According to r²SCAN+rVV10, a free-standing (111) film of 5 cation layers cut from polar orthorhombic (Pca21) ZrO2 (polar axis c, with 3 HCl taken up on each face per 46 Å² cell) (remark: not checked against measurements; includes the effect of the field from its faces' net charge; it may have no barrier to the lower form; only metastable) has a slab energy in excess of the bulk crystal and free HCl at 0 K, divided by the total area of both surfaces of -0.017 J/m2, an E_rel w.r.t. monoclinic P21/c bulk and HCl(g) at 0 K of 30.0 meV per cation, an energy of adsorption on the initially bare film, per HCl (negative when energetically favoured) of -1.528 eV and an E − E_min (E_min: lowest energy found for this film) of 5 meV per cation.
At the LDA on r²SCAN+rVV10 geometries level, a substrate-free HfO2 film with a thickness of 5 cation layers, cut parallel to the (111) plane of the polar Pca21 crystal (polarization along c, NH substituted for O on both surfaces, 2 per surface per 45 Å² cell) (remark: not checked against measurements; includes the effect of the field from its faces' net charge) shows a surface excess energy per unit area, averaged over the top and bottom surfaces and referenced to the crystal and free NH3 and H2O at 0 K of 2.266 J/m2, a total energy referenced to the monoclinic (P21/c) bulk crystal and isolated NH3 and H2O at T = 0 K of 683.8 meV per cation and a reaction energy relative to the bare film per O replaced by NH, with NH3 consumed and H2O released (negative if favorable) of 0.837 eV.
At the one-shot HSE06 on r²SCAN+rVV10 orbitals and geometries level, a free-standing (111) film of 5 cation layers cut from polar orthorhombic (Pca21) Hf0.5Zr0.5O2 (polar axis c, Hf and Zr in alternate planes, with 1 × (3 O replaced by 2 N) on each face per 45 Å² cell) (remark: not checked against measurements; includes the effect of the field from its faces' net charge) shows a surface excess energy per unit area, averaged over the top and bottom surfaces and referenced to the crystal and free NH3 and H2O at 0 K of 2.877 J/m2, a total energy referenced to the monoclinic (P21/c) bulk crystal and isolated NH3 and H2O at T = 0 K of 881.1 meV per cation and a total energy change from the clean film per replacement of 3 O by 2 N, with NH3 uptake and H2O release (exothermic if negative) of 4.480 eV.